Calculated properties

| Formula | System | Functional | Remark | min E_seg vs. interstitial solute in bulk Ru (E_seg < 0: segregation favored) [eV] |
|---|---|---|---|---|
| hcp Ru (10-11)[1-210] symmetric tilt grain boundary containing B | area per solute atom of 0.66 nm² | PBEsol | the same calculation in r2SCAN missed its lab check | -0.54 |